Within PET-OMAD-S (machine-learned potential), neutral Sc_{i} in InNiSc2 (P4/mmm, No. 123) (32-atom cell, from the pure elements) is found to have a defect formation energy of 3.28 eV.

the Au3Y(001) surface (Pmmn, No. 59) (5.1 Å film) was studied in GGA-PBEsol, where its mean nearest-neighbour distance equals 2.874 angstrom, its film thickness t from the outermost nuclear positions equals 3.174 angstrom and its shortest interatomic distance equals 2.858 angstrom.

Within r2SCAN meta-GGA, As_{Si} in IrTaSi (F-43m, No. 216) (1 in 16) is found to have a cell parameter a of 5.921 angstrom, an average distance from the dopant site to its 4 nearest neighbors of 2.589 angstrom and a ΔV_atom/V_atom of 0.178 %.

A 2D sheet of Bi4Sb2SeTe8 was studied in MS1, where its ionization energy equals 5.24 eV.

Within MACE-MPA-0+D3(BJ) (machine-learned potential), a 2D sheet of Mo2S2SeTe (Pm, No. 6) (2 layers) is found to have a cleaving energy of 0.56 J m-2.

the In3Mg4(001) surface (Immm, No. 71) (11.1 Å film) was studied in GGA-PBEsol, where its surface energy σ equals 0.79 J m-2.

Within DFT-LDA, W_{As} in H6AsNO4 (I-42d, No. 122) (1 in 4) (remark: doubtful: it includes the strain energy of another functional's geometry) is found to have an energy of substitution of -0.35 eV.

Li_{Ge} (3-fold site) in a sheet of Ge2SeTe (12.5% Li) was studied in GGA-PBEsol, where its z_max − z_min of the atomic positions equals 3.090 angstrom, its average distance from the dopant site to its 3 nearest neighbors equals 2.738 angstrom and its relative change in area per atom equals -3.671 %.

the Pb2STe(11-20) surface (R3m, No. 160) (10.6 Å film) was studied in DFT-LDA, where its ionization energy equals 4.83 eV.

Within GGA-PBEsol, the CoScGe(10-10) surface (P-62m, No. 189) (11.0 Å film) is found to have a D(E) averaged from about 0.2 eV below to about 0.2 eV above EF of 0.870 states/eV per atom.

Within r2SCAN meta-GGA, neutral V_{O} (site 1 of 5) in NiBa2Te4O10Cl2 (P-1, No. 2) (38-atom cell, from the pure elements) is found to have a defect formation energy of 2.90 eV.

Within r2SCAN meta-GGA, Nb_{Np} in rock salt neptunium phosphide (1 in 16) (remark: doubtful: it includes the strain energy of another functional's geometry) is found to have an energy of substitution of 1.21 eV.

the Co3TaTi2(101) surface (P4/mmm, No. 123) (11.0 Å film) was studied in r2SCAN meta-GGA, where its total magnetic moment per atom equals 0.49 μB per atom.

the vanadium monoboride(001) surface (Pnma, No. 62) (4.3 Å film) was studied in r2SCAN meta-GGA, where its workfunction equals 4.25 eV.

the AlInAsSb(100) surface (Pmmn, No. 59) (17.5 Å film) was studied in DFT-LDA, where its workfunction equals 4.29 eV.

the Bi2In6Co(10-10) surface (P-62m, No. 189) (6.9 Å film) was studied in r²SCAN+rVV10 (remark: doubtful), where its D(E) averaged from about 0.2 eV below to about 0.2 eV above EF equals 0.589 states/eV per atom.

Within TASK, the CdPb4S3Se2(100) surface (I4mm, No. 107) (4.2 Å film) is found to have a calculated direct gap Eg,dir of 2.854 eV.

ZnCuF5 (C2/c, No. 15) was studied in DFT-LDA (remark: not the ground state), where its largest local magnetic moment (spin contribution) equals 0.000 μB.

Within HSE06 hybrid DFT, Ba_{K} in potassium tetrafluoridobromate(III) (I4/mcm, No. 140) (1 in 4) is found to have a calculated widest DOS gap near the Fermi level EF of 2.554 eV, a calculated HOMO-LUMO energy gap ΔEHL of 0.000 eV, a total magnetization of the cell of 1 μB and a largest local magnetic moment (spin contribution) of 0.196 μB.

Within rev-vdW-DF2, the AlGa2PtLa(100) surface (Imm2, No. 44) (12.8 Å film) (remark: doubtful: it includes the strain energy of another functional's geometry) is found to have a surface energy σ of 1.39 J m-2.

the Al3Ag(001) surface (P4/nmm, No. 129) (15.8 Å film) was studied in r2SCAN meta-GGA, where its mean nearest-neighbour distance equals 2.825 angstrom, its film thickness t from the outermost nuclear positions equals 14.06 angstrom and its shortest interatomic distance equals 2.804 angstrom.

Within GGA-PBEsol, Ti substituting for Bi (6-fold site) in MnBi2Te4 (P-1) (1 in 8) (remark: not the ground state; doubtful: the moment doesn't fit the electron count, so bands are partly filled on this k-mesh) is found to have a total magnetization of the cell of 20.84 μB and a largest local magnetic moment (spin contribution) of 4.288 μB.

Co_{Cu} in InCuPtMg (F-43m, No. 216) (1 in 8) was studied in r²SCAN+rVV10, where its energy of substitution equals 0.34 eV.

Within GGA-PBEsol, Fe_{Ni} in NiCo2Rb2S4 (Fmmm, No. 69) (1 in 4) is found to have a calculated HOMO-LUMO energy gap ΔEHL of 0.063 eV.